Calculated properties

TaSeS in P63/mmc by r²SCAN, from the optical spectrum → Drude plasma frequency 3.39 eV